When naldrettite (Pd2Sb) is calculated with r2SCAN meta-GGA, the magnetic moment is 0.0 μ_B/atom. When AgTa3O8 [Ibam] is calculated with HSE06 hybrid DFT, the computed band gap is 3.7 eV.